Computed values

Formula  Case  Method  Remark  Relative energy with respect to the wurtzite phase [meV per formula unit]
rock-salt AlN co-doped with 4.17 at.% Zn and 2.08 at.% Ta (cation basis)  zero external stress, random alloy modelled by one Al45Zn2TaN48 SQS  HSE06 on r2SCAN+rVV10 geometries  the same calculation in r2SCAN+rVV10 missed its lab check  301.5
layered hexagonal (held flat) Al0.75Sc0.25N with Zr on 18.8% of the cation sites and compensating vacancies on 6.25% of the cation sites  stress-free, one quasi-random Al24Sc12Zr9N48 cell  HSE06 on r2SCAN+rVV10 geometries  not checked against measurements  34.7